Relaxed structures from a DFT study of interstitial N at the Frank partial of vacancy type in Si (Fd-3m)

They can include metastable forms and reference structures, such as a clean host or a free molecule. Learned potentials proposed many of the starting structures, and made any amorphous part.

The defect in the dipole's cell (NSi616, charge -1), relaxed in r2SCAN:
617
Lattice="21.269 -20.057 -2.2998 19.0102 20.057 1.6686 0 0 15.3992" pbc="T T T"
Si 31.868 -7.056 -0.558
Si 34.048 -6.065 -0.591
Si 34.075 -3.681 -0.615
Si 29.611 -3.151 -0.617
Si 36.299 -2.797 -0.623
Si 22.991 -13.383 -0.361
Si 23.027 -11.03 -0.366
Si 29.714 -10.601 -0.448
Si 25.257 -10.158 -0.395
Si 25.3 -7.797 -0.396
Si 20.751 -7.275 -0.359
Si 27.488 -6.793 -0.436
Si 20.764 -4.959 -0.354
Si 27.53 -4.414 -0.421
Si 22.973 -4.153 -0.363
Si 18.605 -1.136 -0.368
Si 18.448 -17.283 -0.337
Si 20.715 -16.523 -0.346
Si 20.735 -14.173 -0.341
Si 16.15 -13.345 -0.309
Si 16.181 -10.979 -0.296
Si 18.469 -10.342 -0.332
Si 18.504 -8.018 -0.338
Si 14.012 -6.894 -0.294
Si 14.038 -4.557 -0.33
Si 16.344 -4.174 -0.345
Si 22.84 -1.855 -0.294
Si 11.736 -9.736 -0.195
Si 11.725 -7.343 -0.165
Si 24.952 -0.973 -0.23
Si 7.352 -6.047 -0.078
Si 25.054 1.318 -0.139
Si 7.392 -3.632 -0.039
Si 9.663 -2.889 -0.045
Si 2.824 -0.379 0.044
Si 27.455 1.671 -0.034
Si 7.313 0.437 0.132
Si 9.549 -0.352 0.244
Si 30.815 0.229 1.137
Si 33.044 -0.494 1.205
Si 30.751 -3.891 1.324
Si 32.95 -2.908 1.311
Si 13.186 -1.373 1.274
Si 39.713 -0.379 1.304
Si 37.468 0.391 1.28
Si 30.728 -6.318 1.368
Si 15.464 -1.141 1.431
Si 32.924 3.603 1.383
Si 32.878 6.022 1.408
Si 26.364 -13.257 1.536
Si 26.398 -10.881 1.524
Si 28.577 -9.88 1.483
Si 28.624 -7.491 1.476
Si 24.14 -7.115 1.533
Si 24.155 -4.778 1.549
Si 26.346 -3.805 1.52
Si 15.438 1.125 1.528
Si 30.733 2.686 1.491
Si 28.483 7.413 1.534
Si 28.486 9.779 1.542
Si 21.864 -17.284 1.577
Si 24.119 -16.487 1.569
Si 17.304 -14.131 1.61
Si 24.137 -14.125 1.56
Si 19.584 -13.421 1.586
Si 19.619 -11.08 1.588
Si 21.877 -10.307 1.561
Si 15.1 -10.103 1.638
Si 21.91 -7.97 1.56
Si 15.108 -7.757 1.625
Si 17.4 -7.242 1.59
Si 17.43 -4.943 1.579
Si 19.651 -4.219 1.573
Si 12.97 -3.661 1.593
Si 19.634 -1.913 1.56
Si 21.779 -1.134 1.621
Si 17.546 1.949 1.603
Si 24.061 10.998 1.624
Si 24.086 13.355 1.629
Si 12.825 -10.658 1.71
Si 26.154 -1.491 1.682
Si 21.755 1.166 1.66
Si 23.906 1.946 1.75
Si 17.341 4.227 1.68
Si 23.863 4.221 1.69
Si 12.761 4.421 1.739
Si 26.127 4.673 1.744
Si 19.536 5.011 1.674
Si 26.196 6.989 1.666
Si 19.525 7.318 1.679
Si 14.975 7.807 1.714
Si 21.76 8.053 1.663
Si 15.013 10.166 1.715
Si 21.782 10.37 1.655
Si 17.239 11.044 1.686
Si 17.279 13.395 1.683
Si 19.532 14.191 1.664
Si 19.568 16.539 1.669
Si 21.839 17.295 1.662
Si 8.406 -6.983 1.836
Si 10.656 -6.377 1.787
Si 10.666 -3.956 1.836
Si 12.787 6.799 1.753
Si 10.559 10.6 1.766
Si 3.977 -3.546 1.913
Si 6.248 -2.8 1.903
Si 3.994 2.801 1.944
Si 10.685 3.143 1.933
Si 6.226 3.658 1.935
Si 6.235 6.051 1.909
Si 8.41 7.053 1.877
Si 6.197 -0.389 2.032
Si 27.775 0.234 1.975
Si 3.961 0.409 1.981
Si 10.569 0.676 2.226
Si 29.725 -0.71 2.983
Si 12.612 -0.123 3.141
Si 34.071 -3.67 3.246
Si 36.298 -2.794 3.231
Si 36.347 -0.403 3.201
Si 34.117 0.384 3.155
Si 31.866 -7.054 3.293
Si 34.045 -6.057 3.266
Si 29.598 -3.158 3.25
Si 34.065 2.796 3.29
Si 36.321 3.562 3.271
Si 29.619 3.953 3.315
Si 31.852 7.007 3.348
Si 29.712 -10.6 3.402
Si 27.484 -6.791 3.41
Si 27.516 -4.412 3.426
Si 16.469 -1.9 3.375
Si 14.227 1.582 3.447
Si 29.607 6.387 3.378
Si 18.454 -17.278 3.52
Si 20.72 -16.52 3.508
Si 20.735 -14.17 3.508
Si 22.991 -13.381 3.487
Si 16.177 -13.327 3.548
Si 23.026 -11.028 3.482
Si 18.478 -10.34 3.52
Si 25.256 -10.157 3.452
Si 18.503 -8.02 3.512
Si 25.296 -7.795 3.452
Si 20.745 -7.291 3.49
Si 20.746 -4.983 3.494
Si 14.043 -4.551 3.52
Si 16.351 -4.17 3.504
Si 22.949 -4.203 3.483
Si 22.798 -1.92 3.544
Si 18.614 -1.134 3.476
Si 18.572 1.167 3.523
Si 27.422 10.694 3.483
Si 16.195 -10.963 3.555
Si 14.021 -6.886 3.556
Si 24.911 -1.088 3.603
Si 20.719 1.943 3.579
Si 27.308 3.701 3.576
Si 13.96 3.866 3.639
Si 20.616 4.248 3.604
Si 16.147 4.819 3.616
Si 22.817 4.985 3.617
Si 16.141 7.147 3.632
Si 22.851 7.282 3.594
Si 25.127 7.826 3.587
Si 18.365 7.998 3.609
Si 25.144 10.158 3.555
Si 18.389 10.331 3.608
Si 13.873 10.883 3.646
Si 20.64 11.107 3.585
Si 13.913 13.257 3.636
Si 20.676 13.444 3.585
Si 16.136 14.136 3.611
Si 22.952 14.15 3.563
Si 16.168 16.497 3.604
Si 18.421 17.302 3.597
Si 11.754 -9.722 3.656
Si 11.73 -7.333 3.687
Si 24.858 1.175 3.717
Si 11.651 7.494 3.69
Si 11.695 9.882 3.686
Si 7.354 -6.045 3.776
Si 7.393 -3.631 3.812
Si 9.665 -2.889 3.804
Si 9.549 6.319 3.801
Si 2.823 -0.377 3.894
Si 0.578 0.396 3.869
Si 27.135 1.407 3.874
Si 7.361 2.873 3.863
Si 9.538 3.89 3.851
Si 7.314 0.439 3.981
Si 9.551 -0.351 4.094
Si 30.756 0.353 4.932
Si 32.988 -0.439 5.047
Si 13.19 -1.372 5.124
Si 37.475 0.396 5.135
Si 30.728 -6.323 5.222
Si 30.749 -3.899 5.175
Si 32.925 -2.874 5.158
Si 39.717 -0.377 5.157
Si 30.615 2.901 5.216
Si 32.889 3.644 5.212
Si 28.574 -9.878 5.332
Si 28.619 -7.489 5.325
Si 15.469 -1.14 5.28
Si 32.912 6.065 5.257
Si 28.544 7.346 5.339
Si 21.872 -17.283 5.426
Si 24.124 -16.486 5.419
Si 24.135 -14.123 5.411
Si 19.59 -13.422 5.44
Si 26.363 -13.255 5.386
Si 19.621 -11.083 5.441
Si 26.396 -10.879 5.373
Si 21.877 -10.313 5.414
Si 21.904 -7.979 5.412
Si 17.4 -7.243 5.441
Si 24.132 -7.133 5.387
Si 17.427 -4.944 5.43
Si 24.136 -4.803 5.402
Si 19.648 -4.224 5.423
Si 26.325 -3.849 5.378
Si 12.972 -3.659 5.444
Si 19.631 -1.917 5.409
Si 15.444 1.125 5.373
Si 17.555 1.948 5.446
Si 28.514 9.738 5.372
Si 17.312 -14.127 5.466
Si 15.105 -10.1 5.49
Si 15.109 -7.754 5.477
Si 21.777 -1.144 5.466
Si 21.712 1.157 5.525
Si 17.337 4.224 5.533
Si 23.937 4.196 5.514
Si 26.243 4.586 5.507
Si 19.53 5.009 5.531
Si 26.25 6.92 5.472
Si 19.523 7.317 5.532
Si 21.757 8.054 5.519
Si 21.781 10.371 5.508
Si 17.237 11.046 5.536
Si 24.059 11.005 5.483
Si 17.278 13.397 5.533
Si 24.085 13.361 5.485
Si 19.53 14.193 5.513
Si 19.568 16.542 5.52
Si 21.838 17.299 5.512
Si 12.831 -10.654 5.564
Si 10.659 -6.374 5.639
Si 26.088 -1.558 5.551
Si 23.854 1.924 5.627
Si 12.759 4.42 5.587
Si 12.786 6.798 5.602
Si 14.973 7.806 5.564
Si 15.012 10.165 5.565
Si 10.558 10.6 5.616
Si 8.413 -6.999 5.678
Si 10.666 -3.954 5.687
Si 8.408 7.053 5.727
Si 3.976 -3.539 5.762
Si 6.249 -2.797 5.751
Si 3.962 0.41 5.83
Si 3.994 2.802 5.794
Si 10.684 3.142 5.783
Si 6.226 3.659 5.785
Si 6.234 6.052 5.759
Si 6.198 -0.386 5.88
Si 27.703 0.148 5.861
Si 10.571 0.675 6.077
Si 29.731 -0.672 6.794
Si 36.333 -0.396 7.043
Si 12.617 -0.122 6.991
Si 34.096 0.398 6.994
Si 31.871 -7.061 7.14
Si 34.042 -6.05 7.11
Si 34.062 -3.657 7.085
Si 29.6 -3.143 7.087
Si 36.292 -2.788 7.078
Si 34.029 2.812 7.125
Si 36.3 3.566 7.113
Si 16.468 -1.902 7.227
Si 29.62 3.97 7.194
Si 29.614 6.39 7.244
Si 31.86 7.013 7.202
Si 22.99 -13.383 7.341
Si 23.025 -11.031 7.336
Si 29.712 -10.599 7.251
Si 25.255 -10.16 7.306
Si 25.295 -7.8 7.305
Si 20.74 -7.298 7.343
Si 27.485 -6.794 7.264
Si 20.737 -4.99 7.347
Si 27.52 -4.415 7.279
Si 22.939 -4.211 7.337
Si 18.613 -1.137 7.328
Si 14.235 1.581 7.296
Si 27.439 10.667 7.317
Si 18.452 -17.278 7.355
Si 20.719 -16.521 7.35
Si 20.733 -14.172 7.362
Si 16.175 -13.329 7.401
Si 16.192 -10.966 7.409
Si 18.476 -10.344 7.373
Si 18.499 -8.024 7.365
Si 14.019 -6.888 7.408
Si 14.041 -4.553 7.371
Si 16.348 -4.172 7.355
Si 22.766 -1.93 7.405
Si 18.552 1.163 7.381
Si 20.694 1.938 7.442
Si 27.313 3.684 7.432
Si 20.642 4.244 7.441
Si 22.86 4.968 7.438
Si 22.872 7.267 7.429
Si 25.161 7.784 7.4
Si 25.161 10.128 7.387
Si 20.635 11.111 7.432
Si 20.674 13.448 7.434
Si 22.949 14.16 7.411
Si 18.421 17.304 7.448
Si 11.754 -9.724 7.509
Si 11.729 -7.335 7.539
Si 24.874 -1.108 7.473
Si 13.955 3.863 7.488
Si 16.139 4.815 7.464
Si 16.137 7.144 7.481
Si 11.651 7.493 7.539
Si 18.358 7.999 7.456
Si 11.696 9.881 7.534
Si 18.385 10.332 7.456
Si 13.874 10.884 7.496
Si 13.914 13.257 7.486
Si 16.136 14.137 7.461
Si 16.168 16.499 7.456
Si 7.354 -6.047 7.614
Si 24.844 1.158 7.576
Si 7.393 -3.632 7.657
Si 9.665 -2.89 7.655
Si 2.827 -0.376 7.744
Si 0.584 0.398 7.719
Si 27.122 1.39 7.733
Si 7.361 2.873 7.714
Si 9.539 3.891 7.701
Si 9.549 6.319 7.65
Si 7.315 0.439 7.831
Si 9.55 -0.353 7.943
Si 30.745 0.349 8.777
Si 32.982 -0.44 8.889
Si 30.753 -3.905 9.009
Si 32.927 -2.875 9.006
Si 13.191 -1.373 8.975
Si 39.716 -0.378 9.002
Si 37.474 0.395 8.976
Si 30.73 -6.328 9.062
Si 15.47 -1.141 9.133
Si 30.612 2.899 9.086
Si 32.886 3.642 9.072
Si 32.91 6.063 9.113
Si 26.364 -13.257 9.237
Si 26.397 -10.881 9.225
Si 28.576 -9.881 9.183
Si 28.622 -7.492 9.176
Si 24.129 -7.135 9.238
Si 26.323 -3.853 9.229
Si 15.44 1.125 9.23
Si 28.544 7.341 9.202
Si 28.514 9.734 9.227
Si 21.864 -17.285 9.275
Si 24.119 -16.487 9.269
Si 17.3 -14.134 9.322
Si 24.137 -14.125 9.262
Si 19.581 -13.426 9.294
Si 19.614 -11.087 9.295
Si 21.872 -10.316 9.266
Si 15.098 -10.107 9.344
Si 21.899 -7.983 9.265
Si 15.104 -7.761 9.329
Si 17.395 -7.247 9.293
Si 17.423 -4.948 9.283
Si 24.132 -4.806 9.253
Si 19.643 -4.227 9.277
Si 12.971 -3.661 9.295
Si 19.621 -1.92 9.268
Si 21.765 -1.146 9.33
Si 17.55 1.947 9.306
Si 26.249 6.915 9.318
Si 21.757 8.052 9.347
Si 21.782 10.37 9.346
Si 24.06 11.002 9.308
Si 24.086 13.359 9.321
Si 12.823 -10.662 9.419
Si 26.077 -1.564 9.407
Si 21.706 1.156 9.379
Si 17.338 4.224 9.374
Si 23.937 4.194 9.364
Si 12.758 4.419 9.438
Si 26.244 4.581 9.357
Si 19.532 5.009 9.36
Si 19.524 7.316 9.371
Si 14.973 7.805 9.414
Si 15.013 10.163 9.414
Si 17.237 11.045 9.386
Si 17.279 13.396 9.382
Si 19.531 14.193 9.364
Si 19.569 16.542 9.369
Si 21.839 17.299 9.363
Si 8.407 -6.988 9.522
Si 10.657 -6.378 9.49
Si 10.666 -3.957 9.538
Si 23.847 1.923 9.482
Si 12.785 6.797 9.452
Si 10.561 10.596 9.465
Si 3.978 -3.546 9.611
Si 6.249 -2.8 9.6
Si 3.995 2.802 9.645
Si 10.683 3.142 9.634
Si 6.227 3.66 9.636
Si 6.234 6.053 9.609
Si 8.409 7.055 9.576
Si 6.199 -0.389 9.73
Si 27.699 0.136 9.716
Si 3.963 0.41 9.681
Si 10.568 0.675 9.926
Si 29.723 -0.727 10.617
Si 12.612 -0.123 10.84
Si 34.11 0.382 10.832
Si 34.07 -3.669 10.926
Si 29.605 -3.17 10.923
Si 36.297 -2.794 10.924
Si 36.343 -0.403 10.886
Si 31.868 -7.057 10.989
Si 34.045 -6.057 10.955
Si 34.062 2.794 10.957
Si 36.317 3.56 10.954
Si 29.713 -10.601 11.102
Si 27.486 -6.795 11.115
Si 27.52 -4.418 11.128
Si 16.465 -1.904 11.081
Si 14.226 1.582 11.148
Si 29.619 3.948 11.078
Si 29.607 6.381 11.116
Si 31.85 7.003 11.058
Si 18.448 -17.282 11.21
Si 20.716 -16.523 11.204
Si 20.735 -14.173 11.211
Si 22.991 -13.383 11.19
Si 23.026 -11.03 11.186
Si 18.461 -10.354 11.226
Si 25.256 -10.159 11.156
Si 18.491 -8.033 11.217
Si 25.296 -7.798 11.155
Si 20.734 -7.301 11.195
Si 20.737 -4.992 11.199
Si 14.039 -4.558 11.223
Si 16.345 -4.175 11.207
Si 22.94 -4.209 11.19
Si 18.609 -1.137 11.185
Si 18.561 1.164 11.238
Si 25.129 7.818 11.215
Si 25.146 10.152 11.221
Si 27.424 10.687 11.154
Si 16.142 -13.353 11.26
Si 16.173 -10.988 11.262
Si 14.013 -6.895 11.26
Si 22.774 -1.927 11.262
Si 24.883 -1.098 11.335
Si 20.704 1.942 11.302
Si 27.306 3.69 11.293
Si 13.96 3.866 11.337
Si 20.618 4.247 11.281
Si 16.147 4.818 11.312
Si 22.822 4.982 11.263
Si 16.141 7.145 11.329
Si 22.852 7.279 11.267
Si 18.365 7.997 11.304
Si 18.389 10.33 11.304
Si 13.873 10.883 11.343
Si 20.641 11.106 11.278
Si 13.913 13.257 11.329
Si 20.677 13.444 11.282
Si 16.136 14.137 11.309
Si 22.953 14.15 11.258
Si 16.168 16.499 11.3
Si 18.421 17.303 11.295
Si 11.737 -9.737 11.361
Si 11.724 -7.343 11.392
Si 24.849 1.169 11.43
Si 11.651 7.493 11.39
Si 11.696 9.88 11.385
Si 7.353 -6.048 11.466
Si 7.392 -3.633 11.508
Si 9.664 -2.89 11.504
Si 9.549 6.319 11.5
Si 2.824 -0.379 11.593
Si 0.58 0.396 11.568
Si 27.132 1.397 11.576
Si 7.361 2.873 11.564
Si 9.538 3.891 11.552
Si 7.313 0.438 11.681
Si 9.549 -0.352 11.793
Si 30.788 0.237 12.576
Si 33.022 -0.491 12.727
Si 13.185 -1.372 12.824
Si 37.47 0.391 12.827
Si 30.706 2.693 12.827
Si 30.73 -6.324 12.916
Si 30.754 -3.899 12.863
Si 32.945 -2.907 12.855
Si 39.714 -0.38 12.852
Si 32.912 3.594 12.894
Si 28.576 -9.881 13.033
Si 28.624 -7.493 13.026
Si 15.463 -1.139 12.982
Si 32.868 6.012 12.966
Si 28.492 7.397 13.026
Si 21.865 -17.286 13.126
Si 24.119 -16.488 13.119
Si 24.137 -14.126 13.111
Si 19.584 -13.426 13.14
Si 26.364 -13.258 13.087
Si 19.618 -11.085 13.141
Si 26.398 -10.882 13.074
Si 21.875 -10.311 13.115
Si 21.906 -7.976 13.113
Si 17.372 -7.271 13.143
Si 24.135 -7.124 13.088
Si 17.413 -4.965 13.133
Si 24.147 -4.791 13.103
Si 19.637 -4.233 13.127
Si 26.338 -3.831 13.082
Si 12.969 -3.659 13.144
Si 19.623 -1.924 13.12
Si 15.436 1.126 13.078
Si 26.137 4.659 13.133
Si 26.199 6.978 13.129
Si 28.488 9.768 13.065
Si 17.305 -14.138 13.165
Si 15.038 -10.166 13.192
Si 15.073 -7.803 13.178
Si 21.768 -1.139 13.182
Si 21.734 1.162 13.238
Si 17.545 1.949 13.154
Si 17.341 4.227 13.228
Si 23.868 4.214 13.193
Si 19.536 5.011 13.217
Si 19.525 7.318 13.225
Si 21.76 8.052 13.203
Si 21.782 10.37 13.199
Si 17.24 11.044 13.234
Si 24.062 10.996 13.165
Si 17.28 13.395 13.23
Si 24.086 13.354 13.175
Si 19.533 14.191 13.212
Si 19.569 16.54 13.218
Si 21.84 17.296 13.211
Si 12.745 -10.761 13.264
Si 10.654 -6.375 13.339
Si 26.124 -1.528 13.253
Si 23.881 1.944 13.349
Si 12.761 4.421 13.288
Si 12.787 6.799 13.302
Si 14.976 7.806 13.262
Si 15.014 10.165 13.262
Si 10.558 10.599 13.315
Si 8.405 -6.987 13.378
Si 10.664 -3.955 13.387
Si 8.409 7.053 13.427
Si 3.977 -3.546 13.461
Si 6.249 -2.801 13.45
Si 3.961 0.408 13.53
Si 3.993 2.8 13.494
Si 10.685 3.143 13.482
Si 6.225 3.658 13.485
Si 6.234 6.051 13.459
Si 6.197 -0.389 13.58
Si 27.747 0.179 13.56
Si 10.567 0.676 13.776
Si 29.757 -0.693 14.499
Si 36.339 -0.406 14.74
Si 12.61 -0.122 14.691
Si 34.1 0.37 14.687
Si 34.045 2.783 14.82
Si 36.306 3.554 14.811
Si 16.462 -1.904 14.927
Si 29.645 3.123 14.897
Si 31.698 6.844 14.908
Si 14.226 1.583 14.998
N 28.822 4.672 14.991
Si 29.352 6.355 14.971
Si 27.422 10.687 15.018
Si 18.556 1.165 15.082
Si 20.699 1.943 15.144
Si 27.159 4.071 15.147
Si 20.624 4.249 15.142
Si 22.83 4.985 15.138
Si 22.856 7.282 15.129
Si 25.139 7.802 15.099
Si 25.147 10.141 15.087
Si 20.641 11.106 15.131
Si 20.677 13.444 15.133
Si 22.953 14.15 15.11
Si 18.422 17.301 15.145
Si 13.96 3.867 15.188
Si 16.147 4.819 15.164
Si 16.141 7.147 15.18
Si 11.652 7.495 15.239
Si 18.365 7.998 15.156
Si 11.696 9.883 15.234
Si 18.389 10.331 15.156
Si 13.875 10.883 15.192
Si 13.914 13.256 15.179
Si 16.137 14.135 15.158
Si 16.169 16.496 15.15
Si 9.55 6.319 15.35
Si 0.578 0.395 15.418
Si 7.361 2.872 15.413
Si 9.539 3.891 15.401
